Calculated properties

Compound, Space group, System, Method, Result
Rh2Zr6N, C2/m, "(100)-oriented surface, Rh termination above 2 Zr", r2SCAN, vertical relaxation of surface rhodium (negative towards the centre of the slab) -0.11 Å
alpha-tantalum hemicarbide, P-3m1, "(10-10)-oriented surface, Ta termination above C", r2SCAN, vertical relaxation of surface tantalum (negative towards the centre of the slab) -0.23 Å